crystal; system; functional; remark; result
HF-mediated Si–N bond cleavage in the SiF3-NHSiH3 cluster model of SiN_x in water; no further explicit waters, etchant at 1 mol/L, associative path; ωB97M-V/SMD//B3LYP-D4; "this method missed its lab check; the change with temperature is unreliable; ωB97M-V's Si-N barriers are far below those from measured etch rates"; "maximum Gibbs energy rise from the reactants or any minimum to a later transition state at 80 °C 88.7 kJ/mol; log₁₀(k_TST/s⁻¹) per bond (80 °C, [etchant] = 1 M) -0.2"
NH4⁺-assisted Si–N cleavage by aqueous HF2⁻ in the Si(CH3)(OH)2-NHSiH3 model of SiCN; 3 further explicit waters, etchant at 1 mol/L, its parts already together, associative path; ωB97M-V/SMD//B3LYP-D4; "this method missed its lab check; the change with temperature is unreliable; ωB97M-V's Si-N barriers are far below those from measured etch rates"; "maximum Gibbs energy rise from the reactants or any minimum to a later transition state at 80 °C 73.2 kJ/mol; base-10 logarithm of the per-bond Eyring rate in s⁻¹ at 80 °C and a pre-associated etchant concentration of 1 mol L⁻¹ 2.0"
aqueous-phase hydrolysis of the Si-N linkage by water in the SiF3-NHCH3 cluster representing SiCN; 3 further explicit waters, in pure water, associative path; ωB97M-V/SMD//B3LYP-D4; "this method missed its lab check; the change with temperature is unreliable; ωB97M-V's Si-N barriers are far below those from measured etch rates"; "maximum Gibbs energy rise from the reactants or any minimum to a later transition state at 80 °C 47.0 kJ/mol; log10 k (Eyring, per bond, k in s⁻¹, 80 °C, pure water) 5.9; maximum Gibbs energy rise from the reactants or any minimum to a later transition state at 160 °C 46.8 kJ/mol; log10 k (Eyring, per bond, k in s⁻¹, 160 °C, pure water) 7.3"
the aqueous oxidation of the Si-Si bond of SiH(SiH3)F-SiH3 (a cluster model of silicon) by peracetic acid with HF; 3 further explicit waters, etchant at 1 mol/L, its parts already together, multistep oxidation; ωB97M-V/SMD//B3LYP-D4; "this method missed its lab check; the change with temperature is unreliable"; "maximum Gibbs energy rise from the reactants or any minimum to a later transition state at 80 °C 91.8 kJ/mol; base-10 logarithm of the per-bond Eyring rate in s⁻¹ at 80 °C and a pre-associated etchant concentration of 1 mol L⁻¹ -0.7"
aqueous Si-Si bond oxidation reaction SiF3-SiH3 + H2SO5 (cluster model of silicon); 3 further explicit waters, etchant at 1 mol/L, its parts already together, multistep oxidation; ωB97M-V/SMD//B3LYP-D4; "this method missed its lab check; the change with temperature is unreliable"; "maximum Gibbs energy rise from the reactants or any minimum to a later transition state at 80 °C 83.6 kJ/mol; base-10 logarithm of the per-bond Eyring rate in s⁻¹ at 80 °C and a pre-associated etchant concentration of 1 mol L⁻¹ 0.5; maximum Gibbs energy rise from the reactants or any minimum to a later transition state at 130 °C 93.1 kJ/mol; base-10 logarithm of the per-bond Eyring rate in s⁻¹ at 130 °C and a pre-associated etchant concentration of 1 mol L⁻¹ 0.9"
aqueous cleavage of the Ge-O bond of Ge(GeH3)(OH)2-OGeH3 (a cluster model of germanium's native oxide) by H2O2 (keeping its O-O bond); 3 further explicit waters, etchant at 1 mol/L, associative path; ωB97M-V/SMD//B3LYP-D4; "this method missed its lab check; the change with temperature is unreliable"; "maximum Gibbs energy rise from the reactants or any minimum to a later transition state at 80 °C 95.2 kJ/mol; log₁₀(k_TST/s⁻¹) per bond (80 °C, [etchant] = 1 M) -1.2"
aqueous-phase Si-H oxidation of SiH3-H by H2O2 with NH3; 3 further explicit waters, etchant at 1 mol/L, its parts already together, multistep oxidation; ωB97M-V/SMD//B3LYP-D4; "this method missed its lab check; the change with temperature is unreliable"; "maximum Gibbs energy rise from the reactants or any minimum to a later transition state at 80 °C 120.3 kJ/mol; base-10 logarithm of the per-bond Eyring rate in s⁻¹ at 80 °C and a pre-associated etchant concentration of 1 mol L⁻¹ -4.9"
the aqueous cleavage of the Si-N bond of Si(NHSiH3)F2-NHSiH3 (a cluster model of silicon nitride) by HF with HCl; 3 further explicit waters, etchant at 1 mol/L, its parts already together, associative path; ωB97M-V/SMD//B3LYP-D4; "this method missed its lab check; the change with temperature is unreliable; ωB97M-V's Si-N barriers are far below those from measured etch rates"; "maximum Gibbs energy rise from the reactants or any minimum to a later transition state at 80 °C 55.9 kJ/mol; base-10 logarithm of the per-bond Eyring rate in s⁻¹ at 80 °C and a pre-associated etchant concentration of 1 mol L⁻¹ 4.6"
the aqueous oxidation of the Si-Si bond of SiH(SiH3)2-SiH3 (a cluster model of silicon) by H2O2; 1 further explicit water, etchant at 1 mol/L, multistep oxidation; ωB97M-V/SMD//B3LYP-D4; "this method missed its lab check; the change with temperature is unreliable"; "maximum Gibbs energy rise from the reactants or any minimum to a later transition state at 80 °C 149.0 kJ/mol; log₁₀(k_TST/s⁻¹) per bond (80 °C, [etchant] = 1 M) -9.2"
aqueous wet-etch step in which HF breaks the Si-Cl bond of Si(SiH3)3-Cl (a cluster model for silicon previously etched with a halogen); 1 further explicit water, etchant at 1 mol/L, associative path; ωB97M-V/SMD//B3LYP-D4; "this method missed its lab check; the change with temperature is unreliable"; "maximum Gibbs energy rise from the reactants or any minimum to a later transition state at 80 °C 50.6 kJ/mol; log₁₀(k_TST/s⁻¹) per bond (80 °C, [etchant] = 1 M) 5.4"
aqueous cleavage of the Sn-O bond of Sn(OH)3-OIn(OH)2(H2O) (a cluster model of an oxide of In, Ga, Zn or Sn, such as IGZO or ITO) by acid hydrolysis with H3O⁺; 3 further explicit waters, etchant at 1 mol/L, hydrolysis; ωB97M-V/SMD//B3LYP-D4; "this method missed its lab check; the change with temperature is unreliable; the metal has fewer neighbors than in many solids, so may react far more easily than its film; the metal may hold too few waters; ωB97M-V's barriers on metals are below measured ones; forms with a further bridge, which can be much lower, were left out"; "maximum Gibbs energy rise from the reactants or any minimum to a later transition state at 80 °C 57.9 kJ/mol; log₁₀(k_TST/s⁻¹) per bond (80 °C, [etchant] = 1 M) 4.3; maximum Gibbs energy rise from the reactants or any minimum to a later transition state at 160 °C 60.1 kJ/mol; log₁₀(k_TST/s⁻¹) per bond (160 °C, [etchant] = 1 M) 5.7"
the aqueous oxidation of the Si-Si bond of SiH2(NH2)-SiH3 (a cluster model of silicon-rich nitride) by HO2⁻; 3 further explicit waters, etchant at 1 mol/L, multistep oxidation; ωB97M-V/SMD//B3LYP-D4; "this method missed its lab check; the change with temperature is unreliable; probably overstates the barrier, as another protonated group would leave first"; "ΔG‡ at 80 °C (maximum rise in G from the reactants or any prior on- or off-path minimum) 49.5 kJ/mol; log₁₀(k_TST/s⁻¹) per bond (80 °C, [etchant] = 1 M) 5.5"